Compound, Space group, System, Method, Remark, Result
titanium trialuminide, "I4/mmm, No. 139", "N bound to the Al vacancy, lowest in energy of the symmetry-distinct Al sites, N coordination: 3 Al + 2 Ti, incl. vacancy formation relative to elemental Al, NH3 reacting to give trapped N and free H2", PBEsol on rescaled r2SCAN geometries, not checked against measurements, heat of solution without zero-point correction 1.75 eV; E_sol incl. r2SCAN ZPE 1.33 eV
P atom dissolved interstitially in amorphous Ti37Al27C36, -, "largest-void insertion with ionic relaxation, mean of the per-site values", RPBE on r2SCAN geometries, not checked against measurements; a learned potential made the glass, dissolution energy relative to bulk P -0.44 eV
Al atom dissolved interstitially in amorphous Ta3N5, -, "q = +3, midgap Fermi level, mean over the most stable site in each supercell", r2SCAN, not checked against measurements; a learned potential made the glass, dissolution energy relative to bulk Al -3.90 eV; E_sol vs. isolated Al atom -7.48 eV
"hydrogen-containing amorphous carbon (36 at.% H, cell formula C96H54)", -, "one N2 molecule, deepest energy well in a single cell, centered 2.86 Å from the closest atom of the undisturbed matrix, with a closest contact of 2.62 Å between N and H", r2SCAN on r2SCAN+rVV10 geometries, "not checked against measurements; the glass is a bond-switching model; for the intact gas, which may also react with the glass", "E_sol (vs. free gas, < 0 if bound) -0.08 eV"
W atom dissolved interstitially in amorphous MoN, -, "largest-void insertion with ionic relaxation, mean of the per-site values", PBEsol on r2SCAN geometries, not checked against measurements; a learned potential made the glass, dissolution energy relative to bulk W 0.25 eV
SiO2 glass of ordinary density modelled by the bond-switching method, -, "one Ne atom, deepest energy well in a single cell, centered 3.09 Å from the closest atom of the undisturbed matrix, with a closest contact of 3.09 Å between Ne and O", PBE0-D3(BJ) on r2SCAN+rVV10 geometries, not checked against measurements; the glass is a bond-switching model, "E_sol (vs. free gas, < 0 if bound) -0.09 eV"
an extra Cu atom in amorphous WO3, -, "charge +1, Fermi level at mid-gap, mean over cells' lowest sites", r2SCAN, not checked against measurements; a learned potential made the glass; the glass settled further in some cells, dissolution energy relative to bulk Cu -1.42 eV; E_sol vs. isolated Cu atom -5.32 eV
"hydrogenated amorphous silicon, with 10% H (modelled as H12Si108)", -, "one Ar atom, at one cell's lowest site, centred 2.19 Å from the nearest atom of the undisturbed glass, closest contact Ar to H 2.48 Å", r2SCAN+rVV10, not checked against measurements; a learned potential made the glass, "E_sol (vs. free gas, < 0 if bound) 0.16 eV; ZPE correction to the solution energy 0.02 eV"
CoSi2, Fm-3m, interstitial Ta, RPBE on r2SCAN geometries, not checked against measurements, "dissolution energy of Ta, referenced to bulk Ta 0.24 eV"
TiC, Fm-3m, Ag on C's site, PBEsol on r2SCAN geometries, not checked against measurements, "E_sol(Ag), μ_Ag = E_bulk(Ag), μC = E(diamond) 5.09 eV"
organosilicate glass (SiCOH) with CH3/Si = 1/3 (Si30C10O55H30 model), -, "one CO molecule, deepest energy well in a single cell, centered 2.58 Å from the closest atom of the undisturbed matrix, with a closest contact of 2.69 Å between C and H", rev-vdW-DF2 on r2SCAN+rVV10 geometries, not checked against measurements; the glass is a bond-switching model, "E_sol (vs. free gas, < 0 if bound) -0.21 eV"
hydrogenated amorphous silicon carbonitride (SiCN:H) with 21% H (modelled as Si46N32C26H28), -, "one NH3 molecule, at one cell's lowest site, centred 0.4 Å from the nearest atom of the undisturbed glass, closest contact N to Si 1.86 Å", rev-vdW-DF2 on r2SCAN+rVV10 geometries, "not checked against measurements; the glass is a bond-switching model; bonds of the glass change; for the intact gas, which may also react with the glass; counted from a lower form of the glass", "E_sol (vs. free gas, < 0 if bound) -1.60 eV"